Calculated properties

bare Cu(111), HfCl4 adsorbed on a full inhibitor layer of diethyl disulfide (bound by Et2S2 → 2 C2H5S*; 2.7 per nm²), 1.48 nm² cell
functional: transition-state theory on optB88-vdW//r2SCAN+rVV10
remark: not checked against measurements; with estimated vibrations
Arrhenius activation energy of molecular desorption (250 °C): 0.53 eV
log10 of the rate constant of molecular desorption in s⁻¹ (150 °C): 10.5
log10 of the rate constant of molecular desorption in s⁻¹ (250 °C): 11.7
log10 of the rate constant of molecular desorption in s⁻¹ (350 °C): 12.5

clean TiC(100) surface, tricarbonyl(trimethylenemethane)ruthenium adsorbed on a full inhibitor layer of butanethiol (bound by BuSH → C4H9S* + H*; 2.5 per nm²), less one molecule per cell,, simulation cell cross-section 1.21 nm²
functional: transition-state theory on rev-vdW-DF2//r2SCAN+rVV10
remark: not checked against measurements; with estimated vibrations
Arrhenius activation energy of molecular desorption (250 °C): 1.33 eV
log10 of the rate constant of molecular desorption in s⁻¹ (150 °C): 4.0
log10 of the rate constant of molecular desorption in s⁻¹ (250 °C): 7.1
log10 of the rate constant of molecular desorption in s⁻¹ (350 °C): 9.1

W(110) (clean surface), tricarbonyl(trimethylenemethane)ruthenium adsorbed on a full inhibitor layer of aniline (bound by aniline → C6H6N* + ½ H2; 2.7 per nm²), simulation cell cross-section 1.48 nm²
functional: transition-state theory on rev-vdW-DF2//r2SCAN+rVV10
remark: not checked against measurements; with estimated vibrations
Arrhenius activation energy of molecular desorption (250 °C): 0.49 eV
log10 of the rate constant of molecular desorption in s⁻¹ (150 °C): 11.6
log10 of the rate constant of molecular desorption in s⁻¹ (250 °C): 12.8

amorphous MoO3 with 4.1 OH per nm² (a model of molybdenum's native oxide), HfCl4 adsorbed on a full inhibitor layer of pyridine (bound by pyridine → C5H4N* + H*; 2.0 per nm²), less one molecule per cell,, 1.46 nm² cell
functional: transition-state theory on HSE06-D3(BJ)//r2SCAN+rVV10
remark: not checked against measurements; a better pose may have been missed; one patch of a glass that a learned potential made; with estimated vibrations
Arrhenius activation energy of molecular desorption (250 °C): 1.68 eV
log10 of the rate constant of molecular desorption in s⁻¹ (150 °C): -1.7
log10 of the rate constant of molecular desorption in s⁻¹ (250 °C): 2.1
log10 of the rate constant of molecular desorption in s⁻¹ (350 °C): 4.7

amorphous Si$_{3}$N$_{4}$ with 4.3 NH$_{2}$ and 4.3 NH per 100 Å² of surface, tricarbonyl(trimethylenemethane)ruthenium adsorbed on a full inhibitor layer of pinacolborane (bound by HBpin + H* → BC6H12O2* + H2; 1.7 per nm²), less one molecule per cell,, simulation cell cross-section 1.16 nm²
functional: transition-state theory on rev-vdW-DF2//r2SCAN+rVV10
remark: not checked against measurements; one patch of a glass that a learned potential made; the slab has a lower form; with estimated vibrations
Arrhenius activation energy of molecular desorption (250 °C): 0.55 eV
log10 of the rate constant of molecular desorption in s⁻¹ (150 °C): 11.0
log10 of the rate constant of molecular desorption in s⁻¹ (250 °C): 12.2
log10 of the rate constant of molecular desorption in s⁻¹ (350 °C): 13.1

adsorbate-free amorphous Al$_{2}$O$_{3}$, tetrakis(tert-butoxo)hafnium adsorbed, simulation cell cross-section 1.11 nm²
functional: transition-state theory on optB88-vdW//r2SCAN+rVV10
remark: not checked against measurements; crowded by its periodic images; one patch of a glass that a learned potential made
Arrhenius activation energy of molecular desorption (250 °C): 3.87 eV
log10 of the rate constant of molecular desorption in s⁻¹ (150 °C): -22.9
log10 of the rate constant of molecular desorption in s⁻¹ (250 °C): -14.0
log10 of the rate constant of molecular desorption in s⁻¹ (350 °C): -8.1
log10 of the rate constant of molecular desorption in s⁻¹ (450 °C): -3.8

amorphous HfO$_{2}$ with 6.7×10¹⁴ OH/cm², bis(cyclopentadienyl)cobalt adsorbed, simulation cell cross-section 1.19 nm²
functional: transition-state theory on r2SCAN+rVV10
remark: not checked against measurements; one patch of a glass that a learned potential made
Arrhenius activation energy of molecular desorption (250 °C): 0.93 eV
log10 of the prefactor of molecular desorption in s⁻¹ (250 °C): 16.9
log10 of the rate constant of molecular desorption in s⁻¹ (150 °C): 5.9
log10 of the rate constant of molecular desorption in s⁻¹ (250 °C): 8.0
log10 of the rate constant of molecular desorption in s⁻¹ (350 °C): 9.4
log10 of the rate constant of molecular desorption in s⁻¹ (450 °C): 10.4

bare Ge(100) slab with buckled Ge–Ge dimers in p(2×2) periodicity, (tert-butyl)phosphine adsorbed, simulation cell cross-section 1.28 nm²
functional: transition-state theory on optB88-vdW//r2SCAN+rVV10
remark: not checked against measurements
Arrhenius activation energy of molecular desorption (250 °C): 1.23 eV
log10 of the rate constant of molecular desorption in s⁻¹ (150 °C): 2.5
log10 of the rate constant of molecular desorption in s⁻¹ (250 °C): 5.3
log10 of the rate constant of molecular desorption in s⁻¹ (350 °C): 7.2
log10 of the rate constant of molecular desorption in s⁻¹ (450 °C): 8.5

methyl-terminated amorphous SiO$_{2}$ with residual OH (2.8 Si-CH$_{3}$ and 1.4 OH per nm²), a model of SiOCH, dicarbonyl(cyclopentadienyl)cobalt adsorbed on a full inhibitor layer of acetic acid (bound by AcOH + OH* → C2H3O2* + H2O; 0.7 per nm²), simulation cell cross-section 1.45 nm²
functional: transition-state theory on HSE06-D3(BJ)//r2SCAN+rVV10
remark: not checked against measurements; one patch of a glass that a learned potential made; the slab may have a lower form; with estimated vibrations
Arrhenius activation energy of molecular desorption (250 °C): 0.65 eV
log10 of the rate constant of molecular desorption in s⁻¹ (150 °C): 9.4
log10 of the rate constant of molecular desorption in s⁻¹ (250 °C): 10.9
log10 of the rate constant of molecular desorption in s⁻¹ (350 °C): 11.9

Ru(10-10) (clean surface), bis(ethylcyclopentadienyl)ruthenium adsorbed on a full inhibitor layer of aniline (bound by aniline → C6H6N* + ½ H2; 3.3 per nm²), simulation cell cross-section 0.92 nm²
functional: transition-state theory on rev-vdW-DF2//r2SCAN+rVV10
remark: not checked against measurements; crowded by its periodic images; its electronic state is in doubt; r2SCAN+rVV10's magnetism here may be an artefact; with estimated vibrations
Arrhenius activation energy of molecular desorption (250 °C): 0.80 eV
log10 of the rate constant of molecular desorption in s⁻¹ (150 °C): 8.7
log10 of the rate constant of molecular desorption in s⁻¹ (250 °C): 10.5
log10 of the rate constant of molecular desorption in s⁻¹ (350 °C): 11.7

Mo(110) (clean surface), MoCl5 adsorbed on a full inhibitor layer of (dimethylamino)dimethyl(3,3,3-trifluoropropyl)silane (bound by SiMe2(C2H4CF3)(NMe2) → SiC7H15NF3* + ½ H2; 2.0 per nm²), simulation cell cross-section 1.54 nm²
functional: transition-state theory on r2SCAN+rVV10
remark: not checked against measurements; the adsorbed precursor is ionized, so this holds only at about one per cell; with estimated vibrations
Arrhenius activation energy of molecular desorption (400 °C): 2.10 eV
log10 of the prefactor of molecular desorption in s⁻¹ (400 °C): 16.8
log10 of the rate constant of molecular desorption in s⁻¹ (250 °C): -3.4
log10 of the rate constant of molecular desorption in s⁻¹ (400 °C): 1.1
log10 of the rate constant of molecular desorption in s⁻¹ (550 °C): 4.0

bare cubic-phase TaN(100) with a distortion, MoO2Cl2 adsorbed on a full inhibitor layer of acetic acid (bound by AcOH → C2H3O2* + ½ H2; 5.2 per nm²), less one molecule per cell,, simulation cell cross-section 1.54 nm²
functional: transition-state theory on r2SCAN+rVV10
remark: not checked against measurements; its electronic state is in doubt; the ideal slab's distortion is peculiar to this cell; with estimated vibrations
Arrhenius activation energy of molecular desorption (400 °C): 4.20 eV
log10 of the prefactor of molecular desorption in s⁻¹ (400 °C): 19.8
log10 of the rate constant of molecular desorption in s⁻¹ (250 °C): -20.7
log10 of the rate constant of molecular desorption in s⁻¹ (400 °C): -11.6
log10 of the rate constant of molecular desorption in s⁻¹ (550 °C): -5.9

Pt(111) (clean surface), HfCl4 adsorbed on a full inhibitor layer of butanal (bound by butanal → C4H7O* + ½ H2; 5.4 per nm²), less one molecule per cell,, simulation cell cross-section 1.67 nm²
functional: transition-state theory on optB88-vdW//r2SCAN+rVV10
remark: not checked against measurements; the reference layer relaxed to a lower form; with estimated vibrations
Arrhenius activation energy of molecular desorption (250 °C): 0.97 eV
log10 of the rate constant of molecular desorption in s⁻¹ (150 °C): 5.6
log10 of the rate constant of molecular desorption in s⁻¹ (250 °C): 7.8
log10 of the rate constant of molecular desorption in s⁻¹ (350 °C): 9.3

TiN(111), with a full layer of O in the places of the next N, and H on one O in three, carrying the product of O-H* + MoF6 → O-MoF5* + HF, H2 adsorbed, 0.93 nm² cell
functional: transition-state theory on r2SCAN+rVV10
remark: not checked against measurements
Arrhenius activation energy of molecular desorption (250 °C): 0.01 eV
log10 of the prefactor of molecular desorption in s⁻¹ (250 °C): 12.5
log10 of the rate constant of molecular desorption in s⁻¹ (150 °C): 12.3
log10 of the rate constant of molecular desorption in s⁻¹ (250 °C): 12.4
log10 of the rate constant of molecular desorption in s⁻¹ (350 °C): 12.4
log10 of the rate constant of molecular desorption in s⁻¹ (450 °C): 12.4

H–Si(110) (every top-layer Si singly H-terminated), MoOCl4 adsorbed, simulation cell cross-section 1.25 nm²
functional: transition-state theory on optB88-vdW//r2SCAN+rVV10
remark: not checked against measurements; an electron probably moves on adsorption
Arrhenius activation energy of molecular desorption (250 °C): 0.67 eV
log10 of the rate constant of molecular desorption in s⁻¹ (150 °C): 8.4
log10 of the rate constant of molecular desorption in s⁻¹ (250 °C): 9.9
log10 of the rate constant of molecular desorption in s⁻¹ (350 °C): 10.9
log10 of the rate constant of molecular desorption in s⁻¹ (450 °C): 11.7

wz-CoO(0001) with 5.7 bridging OH nm⁻², as a model of the native oxide on cobalt, bis(acetylacetonato)dicarbonylruthenium adsorbed, simulation cell cross-section 1.40 nm²
functional: transition-state theory on HSE06-D3(BJ)//r2SCAN+rVV10
remark: not checked against measurements; a lower, reacted state exists
Arrhenius activation energy of molecular desorption (250 °C): 0.94 eV
log10 of the rate constant of molecular desorption in s⁻¹ (150 °C): 7.6
log10 of the rate constant of molecular desorption in s⁻¹ (250 °C): 9.8
log10 of the rate constant of molecular desorption in s⁻¹ (350 °C): 11.2
log10 of the rate constant of molecular desorption in s⁻¹ (450 °C): 12.2

rutile SnO$_{2}$(110) bearing 4.7 on-top (terminal) OH and 4.7 bridging OH per square nanometre, MoOCl4 adsorbed, simulation cell cross-section 1.29 nm²
functional: transition-state theory on optB88-vdW//r2SCAN+rVV10
remark: not checked against measurements; a lower, reacted state exists; includes a surface proton's move; sensitive to the slab's thickness
Arrhenius activation energy of molecular desorption (250 °C): 1.06 eV
log10 of the rate constant of molecular desorption in s⁻¹ (150 °C): 4.7
log10 of the rate constant of molecular desorption in s⁻¹ (250 °C): 7.1
log10 of the rate constant of molecular desorption in s⁻¹ (350 °C): 8.7
log10 of the rate constant of molecular desorption in s⁻¹ (450 °C): 9.9

hydroxylated hexagonal La$_{2}$O$_{3}$(0001) (10.0 OH/nm²), MoO2Cl2 adsorbed on a full inhibitor layer of aniline (bound by aniline + OH* → C6H6N* + H2O; 3.3 per nm²), less one molecule per cell,, simulation cell cross-section 1.20 nm²
functional: transition-state theory on rev-vdW-DF2//r2SCAN+rVV10
remark: not checked against measurements; the slab has a lower form; the surface has many forms, and lower ones may exist; with estimated vibrations
Arrhenius activation energy of molecular desorption (400 °C): 1.23 eV
log10 of the rate constant of molecular desorption in s⁻¹ (250 °C): 6.5
log10 of the rate constant of molecular desorption in s⁻¹ (400 °C): 9.2
log10 of the rate constant of molecular desorption in s⁻¹ (550 °C): 10.8

disordered RuO$_{2}$ adlayer on Ru(0001) with surface OH coverage of 3.8 per nm² (model of native RuOx on Ru), MoO2Br2 adsorbed, simulation cell cross-section 1.57 nm²
functional: transition-state theory on r2SCAN+rVV10
remark: not checked against measurements; includes a change of the surface's moments; one patch of a glass that a learned potential made; the adsorbed molecule has a nearly broken bond
Arrhenius activation energy of molecular desorption (250 °C): 2.33 eV
log10 of the prefactor of molecular desorption in s⁻¹ (250 °C): 18.7
log10 of the rate constant of molecular desorption in s⁻¹ (150 °C): -9.1
log10 of the rate constant of molecular desorption in s⁻¹ (250 °C): -3.7
log10 of the rate constant of molecular desorption in s⁻¹ (350 °C): -0.1
log10 of the rate constant of molecular desorption in s⁻¹ (450 °C): 2.4